{"compound": "bare Pt(111) surface", "system": "surface Pt atom (bonded to 9 Pt, and to W of the adsorbate; level with the adsorbate-free surface's top heavy atom) beside the adsorbed product of the step W(CO)6 → W(CO)5* + CO*, coverage 0.94 × 10¹⁴ cm⁻²", "method": "r2SCAN+rVV10", "remark": "the program warned about the relaxation's electronic state; the product may have lower forms", "smallest bonded Pt–Pt distance [Å]": 2.66, "longest Pt–Pt bond [Å]": 3.13, "Pt–W bond length to the adsorbate [Å]": 2.60}